{"formula": "Sc₄Pt₅Ag", "sg": "P4/mmm", "xc": "r²SCAN", "ħω_p (intraband, unscreened) [eV]": 5.38, "minimum unscreened plasma energy over polarizations [eV]": 3.41, "energy of the lowest-lying plasmon [eV]": 11.64, "negative of the ratio of the real to the imaginary part of the permittivity at 633 nm": 0.15, "solar-weighted absorptance of an optically thick sample [%]": 42, "visible transmittance T_vis at a film thickness of 10 nm [%]": 37}
{"formula": "Rh₂InSn", "sg": "I4/mmm", "xc": "r²SCAN", "Sn 5s electron count per atom (filled states)": 1.2, "occupied Sn 5s band center relative to the Fermi level [eV]": -8.77, "Sn 5p electron count per atom (filled states)": 2.5, "occupied Sn 5p band center relative to the Fermi level [eV]": -4.66}